DFT results

Q: What does r²SCAN+rVV10 give for the reaction Hf(OtBu)4 → C16H35HfO4* + H* (by C-H scission; Hf(OtBu)4 = tetrakis(tert-butoxo)hafnium) at a full inhibitor layer of 3-hexyne (bound by hexyne → C6H9* + ½ H2; 3.2 per nm²) on pristine Ru(0001) (cell footprint 1.57 nm²) (remark: an unconfirmed saddle; the inhibitors move aside, over an unknown barrier)?
A: The interatomic distance between the reacting carbon and hydrogen atoms at the transition state is 1.72 angstrom, the interatomic distance between the reacting hydrogen and ruthenium atoms at the transition state is 2.48 angstrom and the interatomic distance between the reacting carbon and ruthenium atoms at the transition state is 2.36 angstrom.